OH-terminated amorphous SiO2 (4.1 OH/nm²), reaction O-H* + O-Ni(iPr-amd)* → (O)2Ni* + HiPr-amd (later ligand exchange; following O-H* + Ni(iPr-amd)2 → O-Ni(iPr-amd)* + HiPr-amd; the grafted Ni is bonded to one O of the surface; iPr-amd = N,N'-diisopropylacetamidinato), surface supercell of 1.45 nm²
functional: transition-state theory on HSE06-D3(BJ)//r2SCAN+rVV10
remark: r2SCAN+rVV10 missed its lab check on barriers; may be largely strain; one patch of a glass that a learned potential made; the products lie above the transition state
log10 of the rate constant of crossing the barrier in s⁻¹ (100 °C): 11.1
log10 of the rate constant of crossing the barrier in s⁻¹ (200 °C): 11.5
log10 of the rate constant of crossing the barrier in s⁻¹ (300 °C): 11.7
log10 of the rate constant of crossing the barrier in s⁻¹ (400 °C): 11.8

NH2/NH-terminated β-Si3N4(0001) (6.0 NH2/nm², 6.0 NH/nm²), etch step (*N)2(*NH)Si(CH3) + HCl(g) → (*N)2(*NH)SiCl + CH4(g) (HCl replacing CH3), in-plane cell area of 1.50 nm²
functional: transition-state theory on HSE06-D3(BJ)//r2SCAN+rVV10 with a CCSD(T) cluster correction
remark: r2SCAN+rVV10 missed its lab check on barriers; a higher saddle may lie on the way; a proton is already shared or passed in the adsorbed state; the saddle may be that of another motion; this method's largest rise lies between other states
log10 of the rate constant of crossing the barrier in s⁻¹ (from the adsorbed state, 25 °C): -20.5
log10 of the rate constant of crossing the barrier in s⁻¹ (from the adsorbed state, 250 °C): -5.5
log10 of the rate constant of crossing the barrier in s⁻¹ (from the adsorbed state, 600 °C): 2.5

H-terminated Si(100)-(2×1) with one H per dimer atom, reaction Si-H* + VO(OiPr)3 → Si-VO(OiPr)2* + iPrOH (ligand exchange on a hydrogen-ended surface), surface supercell of 1.18 nm²
functional: transition-state theory on HSE06-D3(BJ)//r2SCAN+rVV10
remark: not checked against measurements; crowded by its periodic images
log10 of the rate constant of crossing the barrier in s⁻¹ (from the adsorbed state, 100 °C): -7.1
log10 of the rate constant of crossing the barrier in s⁻¹ (from the adsorbed state, 200 °C): -2.9
log10 of the rate constant of crossing the barrier in s⁻¹ (from the adsorbed state, 300 °C): -0.2
log10 of the rate constant of crossing the barrier in s⁻¹ (from the adsorbed state, 400 °C): 1.8

fluorinated (110) surface of rutile SnO2 bearing 9.3 F atoms per nm², ligand transfer F* + AlCl2(CH3) → Cl* + AlFCl(CH3), which hands Cl to a top Sn atom (originally bonded to 5 O and 1 F), cell area 1.29 nm²
functional: transition-state theory on r2SCAN+rVV10
remark: this method missed its lab check on barriers; a lower path may exist; sensitive to the slab's thickness; the products lie above the transition state
log10 of the rate constant of crossing the barrier in s⁻¹ (from the adsorbed state, 150 °C): 9.7
log10 of the rate constant of crossing the barrier in s⁻¹ (from the adsorbed state, 250 °C): 10.2
log10 of the rate constant of crossing the barrier in s⁻¹ (from the adsorbed state, 350 °C): 10.5

hydrogen-terminated germanium (111) with one Ge-H bond per top-layer atom, etch step (*Ge)SiH2Cl + HF(g) + H2O(g) → *GeH + H2O(g) + SiH2ClF(g) (HF breaking the last Si-Ge back bond, with H2O as the proton's relay), in-plane cell area of 1.25 nm²
functional: transition-state theory on RPBE//r2SCAN+rVV10
remark: r2SCAN+rVV10 missed its lab check on barriers
log10 of the rate constant of crossing the barrier in s⁻¹ (from the adsorbed state, 25 °C): -6.8